Computed values

OH-terminated α-cristobalite SiO2(101) with 4.9 single Si-OH groups per nm², band of the Si-O stretch of O bonded to Ge and Si (mixed with the Ge-O stretch of O bonded to Ge and Si; one mode per cell) at the reacting site after the step Ge-O-H* + Hf(NMe2)4 → Ge-O-Hf(NMe2)3* + HNMe2 (earlier: GeCl4 binds at O-H and loses Cl as HCl, then H2O replaces the grafted group's Cl with OH, releasing HCl (three times)), 1.6 nm² surface cell by DFT-PBEsol (remark: not checked against measurements; the product may have lower forms) → per-cell infrared absorption intensity for light polarized normal to the surface 160 km/mol